Simulation summary

When the gas-phase dissociative ionization e⁻ + Cu(nacnac)(PH3) → Cu(nacnac)⁺ + PH3 + 2 e⁻ (nacnac: N,N'-dimethyl-2,4-pentanediiminato) is calculated with ωB97M-V//ωB97X-D3(BJ) (remark: not checked against measurements), the thermochemical threshold at 0 K is 7.68 eV.
When the gas-phase dissociative electron attachment e⁻ + Ta(NtBu)(OH) → Ta(NtBu)⁻ + OH is calculated with PBE0-D3(BJ)//ωB97X-D3(BJ) (remark: not checked against measurements), the thermochemical threshold at 0 K is 4.56 eV.
We ran r2SCAN-D4//ωB97X-D3(BJ) on the gas-phase dissociative electron attachment e⁻ + iPr-fmd → (CH3)2CHNCHN + iPr⁻ (parent molecule: the neutral radical of the N,N'-diisopropylformamidinato ligand) (remark: not checked against measurements) and found that its thermochemical threshold at 0 K is 3.39 eV.
When the gas-phase dissociative ionization e⁻ + SiH2F(NsBu2) → SiH2F + NsBu2⁺ (rearranged) + 2 e⁻ is calculated with ωB97M-V//ωB97X-D3(BJ) (remark: not checked against measurements), the thermochemical threshold at 0 K is 8.72 eV.